First-principles data

We ran DFT (LDA) on Ba substituting for K in KNbO3 (space group P4mm) (1 in 8) (remark: doubtful: it includes the strain energy of another functional's geometry) and found that its ΔE_sub is -2.71 eV.

When Ga substituting for Al in AlCu (space group R-3m) (1 in 16) is calculated with PBE+D3 (remark: doubtful: it includes the strain energy of another functional's geometry), the ΔE_sub is 0.14 eV.

We ran PET-MAD-S 1.6+D3(BJ) (machine-learned potential) on W substituting for Ta in Ta2S5 (space group Pmmn) (1 in 8) and found that its ΔE_sub is 1.79 eV.

We ran DFT (LDA) on Br incorporated on the I sublattice (next to 3 Mn) in MnPbI₄ (space group R3̄m, #166) (1-in-16 replacement) (remark: doubtful: it includes the strain energy of another functional's geometry) and found that its ΔE_sub is -0.34 eV.

We ran rVV10 on Sb substituting for Mo (site 4 of 4) in Mo2S2SeTe (space group P3m1) (1 in 12) and found that its ΔE_sub is 3.58 eV.

We ran MACE-MPA-0 (machine-learned potential) on In incorporated on the Sn sublattice (site 1 of 2) in Sn₈AuPd (space group C2, #5) (1-in-24 replacement) and found that its ΔE_sub is -0.06 eV.

When Bi incorporated on the Sn sublattice (site 1 of 3) in SiSn (space group P3m1, #156) (1-in-12 replacement) is calculated with AM05, the ΔE_sub is 0.99 eV.

We ran MACE-MPA-0 (machine-learned potential) on Mg incorporated on the Sn sublattice in SnSi₆C (space group P1, #1) (1-in-4 replacement) (remark: doubtful) and found that its ΔE_sub is 0.06 eV.

We ran PET-OMAD-S (machine-learned potential) on Ba incorporated on the Cs sublattice in K₃CsCl₄ (space group C2/m, #12) (1-in-4 replacement) and found that its ΔE_sub is -1.07 eV.

We ran DFT-PBEsol on Os incorporated on the Ru sublattice in RuLiN (space group P6₃mc, #186) (ε_biaxial = +1.6%, strain plane (0001) in the ordered-cell basis, doping level 1/8) and found that its ΔE_sub is 0.69 eV.

We ran PET-OMat-S (machine-learned potential) on Pb incorporated on the In sublattice in In₂Ba₃O₅F₂ (space group I4/mmm, #139) (1-in-4 replacement) and found that its ΔE_sub is 2.03 eV.

We ran DFT-PBEsol on P incorporated on the Ge sublattice in Si₂CGe (space group P3m1, #156) (1-in-9 replacement) and found that its ΔE_sub is -0.75 eV.